According to LDA on r2SCAN+rVV10 geometries, a freestanding ZrO2 membrane with (101) faces and 4 cation layers, derived from the polar oIII polymorph (Pca2_1) (polar axis c, bare) (remark: not checked against measurements; includes the effect of the field from its faces' net charge) has a surface excess energy per unit area relative to the parent crystal, averaged over both sides of 1.831 J/m^2 and an E − E(bulk monoclinic P21/c) of 1099.5 meV per cation.
At the RPBE at r2SCAN's lattice level, fluorine substituting for oxygen in HfSiO4 (I4_1/amd, tetragonal) (charge +1, Cs symmetry) shows a d(F–Si) at the defect of 1.685 Å.
At the HSE06 ΔSCF on r2SCAN+rVV10 geometries level, a Hf atom (in C4H12HfO4; bonded to 4 O, and to F of the surface) of reacted Hf(OMe)4 (turned into C4H12FHfO4 (with F from the slab, on Si)) on β-Si3N4(0001) with 6.0 F and 6.0 NH per nm² (coverage 0.67 per nm²) (remark: its lab check passed, but had no case like this; its calibration, in a metal, may not carry over; other products may be lower; less sure for a transition metal in a compound) shows a Hf 4f7/2 binding energy (referenced to the vacuum level of the adsorbate-free surface, calibrated to one measured line) of 21.45 eV.
At the r2SCAN+rVV10 level, the reaction SiH3* + H* → SiH2* + H2(g) (elimination from an adsorbed fragment; the group's H leaves with the other site's H) at two neighbouring atoms of a step's edge (Si-SiH3 and Si-H) on 4H-polytype SiC, (000-1) surface with bilayer steps, remaining dangling bonds terminated by H (2.62 nm² cell) shows a TS distance between the two H atoms that become bonded of 0.77 Å, a transition-state interatomic distance of the Si–H bond broken in the reaction, smaller of two values of 2.39 Å, a R(Si-H) in the transition-state geometry, longer of the two bonds broken of 2.73 Å and a lower bound on ν‡ (imaginary mode, absolute value) of 476 cm-1.
According to r2SCAN ΔSCF on r2SCAN+rVV10 geometries, a Si atom (in SiH3; bonded to 3 H, and to O of the surface) of reacted SiH4 (split into SiH3 (on Hf and O) and H (on Hf)) on bare monoclinic HfO2(001) (coverage 0.95 per nm²) (remark: not checked against measurements; the surface is metastable, as it has a lower form; other products may be lower) has a ΔEB(Si 2p3/2) relative to Si bound to 4 H in SiH4(g) of 0.45 eV, a Si 2p3/2 BE shift, initial-state part (reference: Si bonded to 4 H in gas-phase SiH4) of 1.94 eV and an electronic relaxation part of the silicon 2p3/2 XPS shift, referenced to Si attached to 4 H in SiH4 vapour of -1.49 eV.
According to LAK on r2SCAN geometries, a Zn atom (bonded to 4 O; 3.64 Å from the defect) at an O vacancy (charge 0; the missing O was bonded to 2 In and 2 Zn; nearest metals In at 1.4 Å, Zn at 2.1 Å, In at 2.7 Å, Zn at 3.2 Å and Zn at 3.3 Å) in amorphous In-Zn mixed oxide with a molar In-to-Zn ratio of 1:3 (remark: such values missed their lab check; a learned potential made the glass; includes a lasting rearrangement of the glass) has a C_Q (e²qQ/h) of ⁶⁷Zn of -25.1 MHz.
According to PBEsol + non-self-consistent spin-orbit coupling on rescaled r2SCAN geometries, a free-standing wire, 0.44 nm across and running along [110], of Ta (Im-3m, cubic) (4 atoms per repeat) (remark: run without spin, though it may be magnetic) has a DOS at EF of 1.21 states/(eV atom).
At the r2SCAN + SOC + Boltzmann transport level, L10 PtZn (P4/mmm) (remark: the same calculation in r2SCAN missed its lab check) shows an a-axis phonon-limited resistivity at 295 K of 4.03 μΩ·cm, a ρc(295 K), phonon-limited of 2.85 μΩ·cm and a directionally averaged electron-phonon resistivity at 295 K of 3.54 μΩ·cm.
According to r2SCAN-D4//ωB97X-D3(BJ), the gas-phase ion-pair formation e⁻ + InMeF(dmp) → InMeF⁻ + dmp⁺ (rearranged) + e⁻ (dmp: 3-dimethylaminopropyl) (remark: not checked against measurements) has a thermodynamic threshold energy at 0 K of 6.37 eV.
At the ωB97X-D3(BJ) level, gaseous Ta(OMe)⁻ (quartet, anion of: methoxotantalum) shows a tantalum–oxygen distance of 1.948 Å.
According to r2SCAN+rVV10, the reaction HfCp(NMe2)3 → C11H22HfN3* + H* (by C-H scission; HfCp(NMe2)3 = (cyclopentadienyl)tris(dimethylamido)hafnium) at a full inhibitor layer of methanethiol (bound by MeSH → CH3S* + ½ H2; 6.1 per nm²), less one molecule per cell, on clean Cu(111) (1.48 nm² cell) (remark: an unconfirmed saddle; the inhibitors move aside, over an unknown barrier) has a reacting C-H distance at the transition state of 1.83 Å, a reacting H-Cu distance at the transition state of 1.74 Å and a reacting C-Cu distance at the transition state of 3.05 Å.
At the r2SCAN+rVV10 level, the reaction HF(g) → HF(surface, split or whole) on HF/a-InGaZnO4 (coverage 7.7 nm⁻², clean starting surface) (1.16 nm² cell) (remark: not checked against measurements; a rebuilt layer, which a real surface needn't reach; one patch of a glass that a learned potential made) shows a coverage-averaged reaction energy, 0 → this coverage of -1.71 eV and a mean reaction energy between 6.0 nm⁻² and this coverage of -1.44 eV.
According to r2SCAN+rVV10//rev-vdW-DF2, bond cleavage in CH3C(CH3)CH3* yielding CH3C(CH2)CH3* + H* on ε-TaN(10-11) terminated by N atoms (remark: not checked against measurements) has an energy of reaction with all species adsorbed separately of -1.29 eV.
According to r2SCAN+rVV10, perovskite SrTiO3 with 5 Ba for Sr in 8 formula units (one quasi-random cell, stress-free, space group Cm) (remark: not checked against measurements) has a Ba effective coordination number of 11.9, a maximum atomic displacement of Ba relative to its ideal position of 0.08 Å, an average length of the bonds to titanium of 1.955 Å, a shortest nearest-neighbour bond length at Ti sites of 1.867 Å, a Ti effective coordination number of 5.5 and a maximum atomic displacement of Ti relative to its ideal position of 0.17 Å.
According to r2SCAN+rVV10, HfCl4 adsorbed on fluorinated β-Ga2O3(010), with 2.9 terminal F and 8.7 bridging F per nm² (coverage 0.73 per nm², intact) (remark: the surface is metastable, as it has a lower form; at best metastable, as a reacted form is lower in r2SCAN+rVV10; a bond of the surface opens) has a net Bader charge of the adsorbate of 0.38 e and an E_vac(after adsorption) − E_vac(before adsorption) of 0.15 eV.
According to rev-vdW-DF2, an ordered monolayer of the thiol C12H26S (R-SH → RS* + H*, R = dodecyl, H* on a surface anion) on bare GaN(10-10) (remark: not checked against measurements; a small difference, which magnifies errors) has a differential reaction energy per molecule from 2.43 to 3.04 molecules/nm² (negative = favorable) of -3.9 eV and a differential reaction energy per molecule from 3.04 to 4.06 molecules/nm² (negative = favorable) of -3.7 eV.
At the ωB97M-V/SMD//B3LYP-D4 level, the sixth intermediate in the aqueous cleavage of the Si-N bond of Si(NHSiH3)2F-NHSiH3 (a cluster model of silicon nitride) by water (helped by H3PO4) (3 further explicit waters, etchant at 1 mol/L, associative path; at this point: adduct) shows a Si-N WBO (bond to leaving group) of 0.47, a central Si atomic charge (IAO) of 1.80 e, an IAO partial charge of the leaving nitrogen atom of -0.94 e and a Wiberg bond order (WBO) of the new silicon–oxygen bond of 0.71.
At the r2SCAN+rVV10 level, a short-circuited Ag(001)/PbZr0.5Ti0.5O3(001)/Ag(001) capacitor with a tetragonal P4mm film (17 cation planes thick, ending in PbO, ordered alloy, fcc Ag strained to fit the film, single domain, planes counted from the interface that the polarization points away from) (remark: not checked against measurements; an interface reacted) shows a mean Bader charge per cation in cation plane 13 of 1.40 e, a mean Bader charge per cation in cation plane 14 of 2.46 e, a mean Bader charge per cation in cation plane 15 of 1.40 e, a mean Bader charge per cation in cation plane 16 of 2.45 e and a mean Bader charge per cation in cation plane 17 of 0.96 e.
At the scalar-relativistic MP2 level, an isolated pair of neutral Ga and Tc atoms (lowest electronic state found, classical scattering by the repulsive part of the potential, by centre-of-mass energy) (remark: not checked against measurements) shows a transport cross section at 100 eV of 4.21 Å², a transport cross section at 300 eV of 2.63 Å², a transport cross section at 1000 eV of 1.44 Å² and a transport cross section at 3000 eV of 0.785 Å².
At the HSE06 + Boltzmann transport with a constant relaxation time level, BaIn2 (Imma) (r2SCAN structure, axes a < b < c) (remark: the same calculation in r2SCAN missed its lab check on Hall coefficients for a constant mean free path) shows an ordinary RH (B ∥ a, B → 0, 295 K) of 1.90 ×10⁻¹⁰ m³/C, an ordinary low-field Hall coefficient RH for B ∥ b at 295 K (negative for electrons) of 34.4 ×10⁻¹⁰ m³/C, an ordinary Hall coefficient R0 in the low-field limit (T = 295 K, H ∥ c, negative for electrons) of 5.70 ×10⁻¹⁰ m³/C and an ordinary RH at 295 K (low-field limit, directional average, negative if electron-like) of 14.0 ×10⁻¹⁰ m³/C.
According to B2GP-PLYP-D3(BJ)//ωB97X-D3(BJ), the gas-phase dissociative ionization e⁻ + SiCl2(OMe) → SiCl(OMe) + Cl⁺ + 2 e⁻ (remark: not checked against measurements) has a thermodynamic threshold energy at 0 K of 15.57 eV.
At the optB88-vdW//rev-vdW-DF2 level, the elementary step CH3CH2C* + * → CH3CHC* + H* on Pt(111) (remark: not checked against measurements) shows an energy of reaction with all species adsorbed separately of 0.32 eV.
At the optB88-vdW//rev-vdW-DF2 level, H2* → 2 H* on F-precovered Mo(110) (10.7 F/nm²) (1.12 nm² cell) (remark: not checked against measurements; an adsorbed state may be short-lived; the layer has a lower arrangement that the search missed) shows an energy of reaction with all species adsorbed separately of -0.82 eV.
According to r²SCAN, an O vacancy in a stack of amorphous ZrO2 between TiN(001) electrodes (6.0 Å from the electrode's outer plane at interface 1, in the amorphous ZrO2, at a site bonded to 3 Zr, 8.6×10¹³ per cm²) (remark: one site in one model; only metastable here) has a defect-induced gain in Bader electrons of the electrode of 0.65 and a minimum Zr–Zr separation across the vacancy of 3.72 Å.